{"formula": "Cu1 Pt1 Zr4", "sg": "I422", "xc": "PBEsol", "energy of formation [eV per atom]": -0.5}
{"formula": "high-pressure cesium pentaborate", "xc": "HSE06", "energy of formation [eV per atom]": -2.5}
{"formula": "SrAu2GeSe4", "sg": "I222", "xc": "r²SCAN+rVV10", "energy of formation [eV per atom]": -0.7}
{"formula": "MgCdBr4", "sg": "R-3m", "xc": "HSEsol", "energy of formation [eV per atom]": -1.3}
{"formula": "magnesium pyrosulfate", "sg": "P-1", "xc": "HSE06", "energy of formation [eV per atom]": -1.7}
{"formula": "TmCl2F", "sg": "Immm", "xc": "r²SCAN+rVV10", "energy of formation [eV per atom]": -3.3}
{"formula": "Ni9 Sc1 U2", "sg": "R3m", "case": "without spin polarization", "xc": "r2SCAN", "energy of formation [eV per atom]": -0.2}
{"formula": "Li1 O4 Si1 V1", "sg": "Cmcm", "xc": "r²SCAN+U", "energy of formation [eV per atom]": -2.8}
{"formula": "N24 Pd1 V47", "sg": "Cm", "xc": "r2SCAN", "energy of formation [eV per atom]": -1.1}
{"formula": "In16 La1 S48 Sc15", "sg": "P1", "xc": "HSE06+D3", "energy of formation [eV per atom]": -1.4}
{"formula": "Ag1 Au1 Se2 Te2", "sg": "P2/c", "xc": "r²SCAN+rVV10", "energy of formation [eV per atom]": -0.1}
{"formula": "Cu16 Ni1 S32 Sn8 Zn7", "sg": "P1", "xc": "r2SCAN", "energy of formation [eV per atom]": -0.6}
{"formula": "Ag23 Cu1 O32 P8", "sg": "I-4", "xc": "HSEsol", "energy of formation [eV per atom]": -1.2}
{"formula": "Co6 Ga1 Mn5", "sg": "Cmmm", "xc": "r2SCAN", "energy of formation [eV per atom]": -0.1}
{"formula": "In3 Mg1 Zr2", "sg": "Cmmm", "xc": "r2SCAN", "energy of formation [eV per atom]": -0.4}
{"formula": "Hf24 Si15 Sn1", "sg": "Imm2", "xc": "r2SCAN", "energy of formation [eV per atom]": -0.8}
{"formula": "Sc5 Se1 Te4", "sg": "C2/m", "xc": "r2SCAN", "energy of formation [eV per atom]": -1.4}
{"formula": "Cu4 Mg9", "sg": "I4/mmm", "xc": "r2SCAN", "energy of formation [eV per atom]": 0.0}
{"formula": "ZrVW", "sg": "Imma", "xc": "r2SCAN", "energy of formation [eV per atom]": -0.1}
{"formula": "Ga1 N3 Ti4", "sg": "P6_3/mmc", "xc": "r2SCAN", "energy of formation [eV per atom]": -1.7}
{"formula": "Fe1 N1 Zr3", "sg": "Cmcm", "xc": "r2SCAN", "energy of formation [eV per atom]": -0.8}
{"formula": "Bi2 I1 La1 O4", "sg": "P4/mmm", "xc": "r2SCAN", "energy of formation [eV per atom]": -2.1}
{"formula": "perovskite KMgF3", "sg": "Pm-3m", "xc": "r²SCAN+rVV10", "energy of formation [eV per atom]": -3.6}
{"formula": "Hf1 N4 Sc4", "sg": "R-3m", "xc": "r2SCAN", "energy of formation [eV per atom]": -1.9}